First-principles data

Task: estimate the DFT-r2SCAN result for orthorhombic Sr2ZnGa3 (Fmmm).
Answer: free-carrier plasma frequency 3.71 eV, root-mean-square Fermi velocity 4.72 ×10⁵ m/s, resistivity–mean free path product (ρλ) 19.1 ×10⁻¹⁶ Ω m², lowest plasma frequency ω_p 2.39 eV, highest plasma frequency ω_p in any direction 4.25 eV and resistivity × MFP along the best axis 15.4 ×10⁻¹⁶ Ω m²

Q: What does DFT-r2SCAN give for monoclinic TaCoSi (P2_1/m)?
A: The free-carrier plasma frequency is 1.63 eV, the root-mean-square Fermi velocity is 2.05 ×10⁵ m/s, the resistivity–mean free path product (ρλ) is 41.4 ×10⁻¹⁶ Ω m², the lowest plasma frequency ω_p is 1.09 eV, the highest plasma frequency ω_p in any direction is 2.30 eV and the resistivity × MFP along the best axis is 22.7 ×10⁻¹⁶ Ω m².

Q: What does DFT-r2SCAN give for orthorhombic La2AuSn3 (Fmmm)?
A: The free-carrier plasma frequency is 2.64 eV, the root-mean-square Fermi velocity is 4.28 ×10⁵ m/s, the resistivity–mean free path product (ρλ) is 33.4 ×10⁻¹⁶ Ω m², the lowest plasma frequency ω_p is 2.24 eV, the highest plasma frequency ω_p in any direction is 3.00 eV and the resistivity × MFP along the best axis is 28.1 ×10⁻¹⁶ Ω m².

Q: What does DFT-r2SCAN give for orthorhombic NiCu3 (Cmmm)?
A: The free-carrier plasma frequency is 7.08 eV, the root-mean-square Fermi velocity is 6.94 ×10⁵ m/s, the resistivity–mean free path product (ρλ) is 7.33 ×10⁻¹⁶ Ω m², the lowest plasma frequency ω_p is 6.49 eV, the highest plasma frequency ω_p in any direction is 7.35 eV and the resistivity × MFP along the best axis is 6.55 ×10⁻¹⁶ Ω m².

Q: What does DFT-r2SCAN give for triclinic V6WCr2 (P-1)?
A: The free-carrier plasma frequency is 3.89 eV, the root-mean-square Fermi velocity is 2.78 ×10⁵ m/s, the resistivity–mean free path product (ρλ) is 10.1 ×10⁻¹⁶ Ω m², the lowest plasma frequency ω_p is 3.44 eV, the highest plasma frequency ω_p in any direction is 4.36 eV and the resistivity × MFP along the best axis is 8.39 ×10⁻¹⁶ Ω m².

Q: What does DFT-r2SCAN give for orthorhombic V2Fe3Al3 (Immm)?
A: The free-carrier plasma frequency is 2.80 eV, the root-mean-square Fermi velocity is 2.85 ×10⁵ m/s, the resistivity–mean free path product (ρλ) is 19.7 ×10⁻¹⁶ Ω m², the lowest plasma frequency ω_p is 0.89 eV, the highest plasma frequency ω_p in any direction is 3.87 eV and the resistivity × MFP along the best axis is 10.8 ×10⁻¹⁶ Ω m².

Q: What does DFT-r2SCAN give for YCu3Zn2 (P6/mmm)?
A: The free-carrier plasma frequency is 5.82 eV, the root-mean-square Fermi velocity is 6.14 ×10⁵ m/s, the resistivity–mean free path product (ρλ) is 9.55 ×10⁻¹⁶ Ω m², the lowest plasma frequency ω_p is 4.95 eV, the highest plasma frequency ω_p in any direction is 7.26 eV and the resistivity × MFP along the best axis is 6.56 ×10⁻¹⁶ Ω m².

Task: estimate the DFT-r2SCAN result for orthorhombic Zr3Ni2Ga6 (Pmmn).
Answer: free-carrier plasma frequency 1.88 eV, root-mean-square Fermi velocity 2.52 ×10⁵ m/s, resistivity–mean free path product (ρλ) 37.9 ×10⁻¹⁶ Ω m², lowest plasma frequency ω_p 1.64 eV, highest plasma frequency ω_p in any direction 2.24 eV and resistivity × MFP along the best axis 27.6 ×10⁻¹⁶ Ω m²

Q: What does DFT-r2SCAN give for YAlGe2 (I4/mmm)?
A: The free-carrier plasma frequency is 4.13 eV, the root-mean-square Fermi velocity is 7.49 ×10⁵ m/s, the resistivity–mean free path product (ρλ) is 23.1 ×10⁻¹⁶ Ω m², the lowest plasma frequency ω_p is 2.53 eV, the highest plasma frequency ω_p in any direction is 4.73 eV and the resistivity × MFP along the best axis is 18.4 ×10⁻¹⁶ Ω m².

Q: What does DFT-r2SCAN give for monoclinic Ba4Pt2Ga3 (C2/m)?
A: The free-carrier plasma frequency is 2.67 eV, the root-mean-square Fermi velocity is 3.96 ×10⁵ m/s, the resistivity–mean free path product (ρλ) is 29.6 ×10⁻¹⁶ Ω m², the lowest plasma frequency ω_p is 1.87 eV, the highest plasma frequency ω_p in any direction is 3.72 eV and the resistivity × MFP along the best axis is 17.3 ×10⁻¹⁶ Ω m².

Q: What does DFT-r2SCAN give for hexagonal Y3Mg3Rh2Ir (P-62m)?
A: The free-carrier plasma frequency is 3.21 eV, the root-mean-square Fermi velocity is 4.07 ×10⁵ m/s, the resistivity–mean free path product (ρλ) is 21.5 ×10⁻¹⁶ Ω m², the lowest plasma frequency ω_p is 3.20 eV, the highest plasma frequency ω_p in any direction is 3.22 eV and the resistivity × MFP along the best axis is 21.0 ×10⁻¹⁶ Ω m².

Task: estimate the DFT-r2SCAN result for tetragonal VIrPtZn (P4mm).
Answer: free-carrier plasma frequency 4.22 eV, root-mean-square Fermi velocity 5.08 ×10⁵ m/s, resistivity–mean free path product (ρλ) 14.9 ×10⁻¹⁶ Ω m², lowest plasma frequency ω_p 3.19 eV, highest plasma frequency ω_p in any direction 4.65 eV and resistivity × MFP along the best axis 12.3 ×10⁻¹⁶ Ω m²